Computed values

PBE predicts that trigonal Cd₄SSe₂Te (P3m1, no. 156) (+1.5% (0001) biaxial strain, out-of-plane dimension fixed) has an energy relative to the unstrained cell of 3.682 meV/atom and a mean in-plane stress, positive in tension of 1.400 GPa.
MACE-MPA-0 (machine-learned potential) gives orthorhombic In₂Al₂PBi₃ (Pmm2, no. 25) ((010) plane strained biaxially by -1.2%) an energy relative to the unstrained cell of 1.851 meV/atom and a mean in-plane stress, positive in tension of -0.768 GPa.
PET-MAD-S 1.6 (machine-learned potential) predicts that orthorhombic ZrTiO₄ (Pmmm, no. 47) ([001] axis strained uniaxially by -1%) has an energy relative to the unstrained cell of 1.436 meV/atom and a uniaxial stress, positive in tension of -3.943 GPa.
SevenNet-l3i5+D3(BJ) (machine-learned potential) predicts that rhombohedral MgNiTi₂O₆ (R3, no. 146) (+2% (0001) biaxial strain, out-of-plane dimension fixed) has an energy relative to the unstrained cell of 11.34 meV/atom and a mean in-plane stress, positive in tension of 8.588 GPa.
SCAN gives rhombohedral Al₄C₃ (+3% (0001) biaxial strain, out-of-plane dimension fixed) an energy relative to the unstrained cell of 27.17 meV/atom and a mean in-plane stress, positive in tension of 12.14 GPa.
PBE gives a sheet of WSSe (-1.5% biaxial strain in its plane) (remark: doubtful: it includes the strain energy of another functional's geometry) an energy relative to the unstrained cell of 20.23 meV/atom.
PET-OMAD-S+D3(BJ) (machine-learned potential) gives InGa2PAs2 (Imm2) (-1% biaxial strain in the (001) plane) an energy relative to the unstrained cell of 1.328 meV/atom and a mean in-plane stress, positive in tension of -0.949 GPa.
PBEsol gives Ta2Nb3N5 (P-6m2) (+2.4% biaxial strain in the (0001) plane, other dimensions held) an energy relative to the unstrained cell of 30.26 meV/atom and a mean in-plane stress, positive in tension of 18.21 GPa.
PET-OMAD-S (machine-learned potential) gives tetragonal BaSrZr₂O₆ (P4/mmm, no. 123) ((001) plane strained biaxially by +1.2%) an energy relative to the unstrained cell of 4.371 meV/atom and a mean in-plane stress, positive in tension of 3.977 GPa.
GFN1-xTB (tight binding) predicts that 2H-WSe₂ (P6₃/mmc, no. 194) ([112̄0] axis strained uniaxially by +2%) has an energy relative to the unstrained cell of 3.936 meV/atom and a uniaxial stress, positive in tension of 3.250 GPa.
PBEsol gives monoclinic CdZn₃S₃Se (Pm, no. 6) (+1.5% (001) biaxial strain, out-of-plane dimension fixed) an energy relative to the unstrained cell of 4.177 meV/atom and a mean in-plane stress, positive in tension of 2.276 GPa.
PBE predicts that Hf2SnSiO8 (I-4m2) (-2.4% uniaxial strain along [110]) has an energy relative to the unstrained cell of 2.785 meV/atom and a uniaxial stress, positive in tension of -2.948 GPa.